Computed values

We ran PBE+D3(BJ) on NbMo3S7Se [P3m1] and found that its lattice constant a is 3.202 Å, its cell length c is 24.09 Å, its mass density is 5.311 g/cm³, its mean distance to the closest neighbouring atom is 2.426 Å, its minimum first-shell distance around Se is 2.524 Å and its longest center-to-vertex distance in the Se coordination polyhedron is 2.524 Å.

When Cd5S2Se2Te [I4mm] is calculated with PET-MAD-S 1.6 (machine-learned potential), the second-order elastic constant C44 is 26.00 GPa, the isotropic Poisson ratio (VRH) is 0.301, the aggregate compressional wave velocity VP is 3.759 km s⁻¹, the transverse wave speed cT in a polycrystalline solid is 2.007 km s⁻¹ and the Debye temperature from elastic constants is 234.1 K.